Calculated properties

Calculations on an In atom (bonded to 6 O; 3.97 Å from the defect) at an O vacancy (charge +2; the missing O was bonded to 2 In and 2 Ga; nearest metals In at 2.1 Å, Ga at 2.2 Å, In at 2.2 Å, Ga at 2.5 Å and Ga at 3.7 Å) in In-Ga-O in the amorphous phase (In:Ga at. ratio 2:1) with HSE06 on r2SCAN geometries (remark: such values missed their lab check, which had only other elements; a learned potential made the glass) yield a C_Q(¹¹⁵In) of -160 MHz.